Computed values

| compound | space group | theory | remark | theoretical band gap E_g [eV] |
|---|---|---|---|---|
| η-carbide-type Ti4Cu2O | - | DFT-r2SCAN | - | 0.00 |
| orthorhombic Tb3GaTe2 | Immm | DFT-r2SCAN | 4f levels left out | 0.00 |
| orthorhombic MnFe5Co6 | Immm | DFT-r2SCAN | - | 0.00 |
| monoclinic ZnSnSbP | Cc | DFT-r2SCAN | - | 0.53 |
| tetragonal Rb3PdO2 | P41212 | DFT-HSE06 | - | 1.68 |
| LiPd2In4 | P4/mmm | DFT-r2SCAN | - | 0.00 |
| tetragonal Ba2TeF2 | I4/mmm | rev-vdW-DF2 | - | 2.32 |
| monoclinic Hf3SnO8 | P2 | an optimally tuned hybrid with spin-orbit coupling | - | 6.24 |